DFT results

compound  symmetry  theory  mean distance from Li to its 12 nearest neighbours [Å]
NaLiCu2S2  Imm2  HSE06 hybrid DFT  2.930